First-principles data

[HSE06 hybrid DFT] Ba3Nb3HO8 (C2/m): calculated VBM–CBM gap = 0.00 eV
[r2SCAN meta-GGA] Ca2Ag2SiO5 (P-1): calculated smallest direct band-gap energy E_g,dir = 0.94 eV
[r2SCAN meta-GGA] TcMn4OsZn2C (Pmmm), (010) surface: γ_surf = 2.02 J/m^2
[r2SCAN meta-GGA] ZnAl3O5 (P-1): heat of formation = -2.88 eV per atom